Computed values

Compound  System  Functional  Remark  Result
CH2OH* on Ru(0001) at an EtCp precoverage of 1.3 nm⁻²  slab area 1.59 × 10⁻¹⁴ cm² per cell  RPBE//rev-vdW-DF2  the same calculation in rev-vdW-DF2 missed its lab check on clean surfaces  energy of formation from CH4(g), H2O(g) and H2(g) 1.91 eV
cyclo[C(C)CCHCHCHCH] adsorbed on Mo(110) precovered with 10.7 O per nm²  slab area 1.12 × 10⁻¹⁴ cm² per cell  rev-vdW-DF2  this method missed its lab check on clean surfaces; the layer has a lower arrangement that the search missed  formation energy relative to CH4(g) and H2(g) 7.32 eV; change in adsorption energy relative to the clean surface (positive = weaker binding) 1.31 eV
interstitial fluorine in amorphous InGaZnO4  site where it relaxes to a fluoride ion in the -1 charge state, d(F–Zn) = 1.99, 2.08, 2.44 Å, EF = EC, μ_F = ½E(F2)  HSE06  a learned potential made the glass; not checked against measurements; one site in one model  energy of formation for charge state -1 -2.94 eV